Computed values

When interstitial Ni in ZnTe (F-43m) is calculated with r²SCAN+rVV10, the Bader charge on Ni for defect charge state q = +1 is 0.18 e and the Bader charge on Ni for defect charge state q = 0 is -0.05 e.
We ran transition-state theory on rev-vdW-DF2//r²SCAN+rVV10 on the reaction MoCl5 → MoCl4* + Cl* on bare Pt(111) (1.07 nm² cell, gas at 10 Pa) (remark: this method missed its lab check on sticking probabilities; its electronic state is in doubt) and found that its log kb (base 10, backward reaction, s⁻¹) at 250 °C is 10.4.
When the initial uptake of MoO2Cl2 after the inhibitor ethanethiol (100 Pa; a layer with a one-molecule gap in each cell wherever it stays) on bare (100) face of TiN vs. amorphous Al2O3 with 7.2 OH per nm² (at 10 Pa precursor) is calculated with transition-state theory on optB88-vdW//r²SCAN+rVV10 (no better than guessing on published processes) (remark: r2SCAN+rVV10 missed its lab check on sticking probabilities; first steps on ideal surfaces, not a film's selectivity; one patch of a glass that a learned potential made; the slab has a lower form; this approach missed its lab check on selectivity; uptake on TiN(100) is rough), the log10(rate on TiN(100) / rate on Al2O3) at 250 °C is 0.1.
When the gas-phase ligand exchange via proton transfer Al(CH3)3 + HN(CH3)2 → Al(N(CH3)2)(CH3)2 + CH4 is calculated with PBE0-D3(BJ)//ωB97X-D3(BJ) (remark: the same calculation in ωB97M-V missed its lab check on activation energies), the singlet TS enthalpy relative to isolated reactants (T = 298 K) is -4.1 kJ mol⁻¹.